Simulation summary

According to SCAN+rVV10, VPd$_{2}$Al in Fm$\bar{3}$m (on the lattice of VNi2Al) has a density of states within about 0.2 eV of the Fermi level of 0.711 states/eV per atom, a mean Fermi velocity of 3.597 10⁵ m/s, a spin polarisation near the Fermi level of 40.51 % and a largest spin moment on one atom of 1.693 μB.
According to OFR2, Hf$_{2}$Zn in I4/mmm has a density of states within about 0.2 eV of the Fermi level of 0.698 states/eV per atom and a mean Fermi velocity of 4.011 10⁵ m/s.
At the GGA-PBEsol level, Sn$_{5}$C$_{3}$Si$_{2}$ in Cm shows a density of states within about 0.2 eV of the Fermi level of 0.138 states/eV per atom.
At the GGA-PBEsol level, Ca$_{2}$SnSb$_{2}$ in Immm shows a density of states within about 0.2 eV of the Fermi level of 0.367 states/eV per atom, a shear modulus (Hill average) of 25.43 GPa, a Young's modulus (Hill average) of 64.47 GPa, a Poisson's ratio (Hill average) of 0.268, a longitudinal speed of sound in a polycrystal of 3.942 km/s and a transverse speed of sound in a polycrystal of 2.220 km/s.
At the r2SCAN+D3(BJ) level, Sc$_{5}$Rh in C2/m shows a density of states within about 0.2 eV of the Fermi level of 1.165 states/eV per atom.
At the MS2 level, BaCuSn in P$\bar{6}$m2 shows a density of states within about 0.2 eV of the Fermi level of 0.759 states/eV per atom and a mean Fermi velocity of 4.058 10⁵ m/s.
At the GGA-PBEsol level, CoS in F-43m shows a density of states within about 0.2 eV of the Fermi level of 1.040 states/eV per atom and a mean Fermi velocity of 4.629 10⁵ m/s.
At the GGA-PBEsol level, Hg$_{4}$Ag$_{3}$ in I4/mmm shows a density of states within about 0.2 eV of the Fermi level of 0.277 states/eV per atom.
According to mBEEF, Ta$_{2}$NbB$_{6}$ in P6/mmm has a density of states within about 0.2 eV of the Fermi level of 0.305 states/eV per atom.
At the OFR2 level, MgLa$_{3}$Y$_{2}$ in P4/mmm (+1.5% uniaxial strain along [110], other dimensions held) shows a density of states within about 0.2 eV of the Fermi level of 1.490 states/eV per atom, an energy relative to the unstrained cell of 1.074 meV/atom and a uniaxial stress, positive in tension of 0.771 GPa.
At the optB88-vdW level, tungsten digermanide in I4/mmm (+0.5% uniaxial strain along [110]) shows a density of states within about 0.2 eV of the Fermi level of 0.322 states/eV per atom, a mean Fermi velocity of 4.412 10⁵ m/s, an energy relative to the unstrained cell of 0.424 meV/atom and a uniaxial stress, positive in tension of 1.606 GPa.
According to HSE, Zr$_{3}$MoSi$_{2}$Ge$_{2}$ in Pmm2 has a density of states within about 0.2 eV of the Fermi level of 0.391 states/eV per atom.
According to r2SCAN+rVV10, Ta5Fe in P4/mmm (+2.4% biaxial strain in the (100) plane) has a density of states within about 0.2 eV of the Fermi level of 0.880 states/eV per atom, a spin polarisation near the Fermi level of 8.00 %, a largest spin moment on one atom of 1.723 μB, an energy relative to the unstrained cell of 15.42 meV/atom and a mean in-plane stress, positive in tension of 5.790 GPa.
According to HSE, Y$_{2}$Ir$_{2}$Cu in Immm (-4.5% uniaxial strain along [010], other dimensions held) has a density of states within about 0.2 eV of the Fermi level of 0.461 states/eV per atom, an energy relative to the unstrained cell of 27.43 meV/atom and a uniaxial stress, positive in tension of -10.49 GPa.
According to WC, ScAlIn in F$\bar{4}$3m has a density of states within about 0.2 eV of the Fermi level of 0.667 states/eV per atom and a mean Fermi velocity of 4.230 10⁵ m/s.
According to TM, MgLa$_{3}$N in Pm$\bar{3}$m (on the lattice of MgY3N) has a density of states within about 0.2 eV of the Fermi level of 0.762 states/eV per atom.
At the r²SCAN level, Sc$_{2}$HfN$_{3}$ in P$\bar{3}$m1 shows a density of states within about 0.2 eV of the Fermi level of 0.172 states/eV per atom, a Drude plasma energy (mean over directions) of 5.341 eV, a Drude plasma energy (in the basal plane) of 5.705 eV, a Drude plasma energy (along c) of 4.525 eV, a resistivity times mean free path, ρλ (mean over directions) of 14.97 10⁻¹⁶ Ω m² and a resistivity times mean free path, ρλ (in the basal plane) of 13.29 10⁻¹⁶ Ω m².
According to r2SCAN+rVV10, SnReS$_{2}$Se$_{2}$ in P$\bar{6}$m2 has a density of states within about 0.2 eV of the Fermi level of 0.405 states/eV per atom.
At the PBEsol+SOC level, L11 PtPd shows a density of states within about 0.2 eV of the Fermi level of 1.764 states/eV per atom.
At the BEEF-vdW level, TiIn$_{3}$ in I4/mmm shows a density of states within about 0.2 eV of the Fermi level of 0.582 states/eV per atom and a mean Fermi velocity of 4.036 10⁵ m/s.
According to BEEF-vdW, Hf$_{2}$ZrC$_{3}$ in I4/mmm has a density of states within about 0.2 eV of the Fermi level of 0.137 states/eV per atom.
According to r2SCAN+rVV10, W$_{2}$IrNi in Pmmm has a density of states within about 0.2 eV of the Fermi level of 0.642 states/eV per atom and a mean Fermi velocity of 3.917 10⁵ m/s.
At the HSE level, Mo$_{3}$WN$_{4}$ in P$\bar{6}$m2 (-0.8% uniaxial strain along [11-20]) shows a density of states within about 0.2 eV of the Fermi level of 0.370 states/eV per atom, an energy relative to the unstrained cell of 1.142 meV/atom and a uniaxial stress, positive in tension of -4.772 GPa.
According to TM, RhNi$_{2}$Ag$_{3}$ in P4/mmm (on the lattice of RhNi2Zn3) has a density of states within about 0.2 eV of the Fermi level of 1.158 states/eV per atom, a spin polarisation near the Fermi level of -51.30 % and a largest spin moment on one atom of 0.565 μB.